Simulation summary

Q: What does r²SCAN give for GdYMg$_{2}$Au$_{4}$ (No. 123)?
A: The bulk modulus B$_{0}$ is 90 GPa.

Q: What does r²SCAN give for SrLa2Se4 (I-42d)?
A: The bulk modulus B$_{0}$ is 58 GPa.

Task: estimate the r²SCAN result for Rh3Bi2Se2 (C2/m).
Answer: bulk modulus B$_{0}$ 54 GPa

Task: estimate the r²SCAN result for RaThO$_{3}$ (No. 62).
Answer: bulk modulus B$_{0}$ 115 GPa

Q: What does PBE give for TiB$_{4}$ (No. 71)?
A: The bulk modulus B$_{0}$ is 223 GPa.

Q: What does r²SCAN+rVV10 give for Mg5N2TeCl2 (I4/mmm)?
A: The bulk modulus B$_{0}$ is 42 GPa.

Task: estimate the r²SCAN result for CeCr2B6 (Immm).
Answer: bulk modulus B$_{0}$ 249 GPa

Task: estimate the PBE result for TbPd2Ge (Pnma).
Answer: bulk modulus B$_{0}$ 117 GPa

Q: What does r²SCAN give for hexagonal InGaO3 (P63/mmc)?
A: The bulk modulus B$_{0}$ is 198 GPa.

Q: What does r²SCAN give for VPdP8 (P-31c)?
A: The bulk modulus B$_{0}$ is 104 GPa.

Q: What does r²SCAN+rVV10 give for KNiAsO$_{4}$ (No. 148)?
A: The bulk modulus B$_{0}$ is 74 GPa.

Q: What does PBE give for HoCrB$_{4}$ (No. 65)?
A: The bulk modulus B$_{0}$ is 213 GPa.